Calculated properties

## ZnO (zinc oxide), Ag-vacancy pair (Ag_Zn–V_O), charge state +2, total spin 1/2, point group approx. Cs
HSE06 hybrid DFT results
net spin on all the Ag atoms: 0.40 electrons
net spin on all the O atoms: 0.58 electrons
net spin on all the Zn atoms: 0.02 electrons

## bixbyite indium(III) oxide in Ia-3, #206, Ag dopant on an In site, charge state -1, total spin 1/2, In site with CN = 6 (avg. In–O 2.19 Å), point group ≈ C2
r2SCAN on HSE06 geometries results
net spin on all the Ag atoms: 0.47 electrons
net spin on all the In atoms: 0.00 electrons
net spin on all the O atoms: 0.54 electrons